Calculated properties

| compound | system | method | remark | kinetic energy of the O ejected from the back [eV] | exit angle of the O ejected from the back (from the normal) [degrees] |
|---|---|---|---|---|---|
| amorphous SiO<sub>2</sub> with free OH at a surface density of 1.4 groups/nm² | one impact of a neutral 25 eV Cl atom, perpendicular impact, aimed 0.34 Å laterally from an O atom lying 0.6 Å beneath the top and 1.46 Å from a Si atom 1.2 Å beneath the top, 0 K slab | r2SCAN molecular dynamics | not checked against measurements; the slab is thin for this impact; one trajectory, not a mean; a learned potential made the glass | 4.61 | 13 |